B3LYP-D4/C-PCM with 12 explicit outer waters run on aqueous [Fe(C10H12N2O8)(OH)]²⁻, pentagonal bipyramidal, sextet, ligand bound by 2 amine N and 4 carboxyl O; ligand, in any protonation state: ethylenediaminetetraacetate finished: mean length of the Fe–O bonds to the ligand's carboxyl donors = 2.079 angstrom, mean iron–amine nitrogen bond length = 2.430 angstrom, mean Fe–OH bond distance = 1.990 angstrom, nHB donated to outer-shell waters = 0.00, number of hydrogen bonds donated to the solute by outer-shell water molecules = 9